Computed values

Crystal & Space group & Functional & Remark & Result & measured \\
\hline
breithauptite (NiSb) & P63/mmc & the RPA on formation and cohesion (on PBE's orbitals) & - & formation energy by the RPA -0.29 eV per atom; cohesive energy by the RPA 3.63 eV per atom & formation enthalpy -20 kcal/mol (298 K) \\
rock-salt scandium monosulfide & - & the RPA on formation and cohesion (on r2SCAN's orbitals) & - & formation energy by the RPA -2.05 eV per atom; cohesive energy by the RPA 5.38 eV per atom & formation enthalpy -413 kJ/mol, or -2.14 eV/atom (NaCl type, 298 K) \\
BeIrOsRu & P4mm, No. 99 & the RPA on formation and cohesion (on PBEsol's orbitals) & - & formation energy by the RPA -0.17 eV per atom & - \\
MgPdSn & F$\bar{4}$3m, No. 216 & the RPA on formation and cohesion (on PBEsol's orbitals) & from white Sn & formation energy by the RPA -0.58 eV per atom & - \\